AlB2-type ScB2 (space group P6/mmm), dilute Rh solute | r2SCAN (remark: it replaces Sc) | ΔH_soln (at solute saturation) 0.85 eV | change in volume on solute incorporation -6.9 Å³ per solute atom
ordered Mg0.5Zn0.5Se (space group Pna21), missing Zn atom (V_Zn) | r2SCAN+rVV10 with HSE06 band edges (remark: further charges may be stable) | PL FWHM (300 K, electron capture, initial charge -1) 0.38 eV
Y3Rh2Si3 (space group Cmcm), dilute-limit Sb incorporation | r2SCAN (remark: it replaces Si) | ΔH_soln (at solute saturation) 0.54 eV | change in volume on solute incorporation 8.2 Å³ per solute atom
SrNiSi3(101) (space group I4mm), terminated by a half layer of Sr, with Si and Si beneath | r2SCAN | E_vac − EF 2.50 eV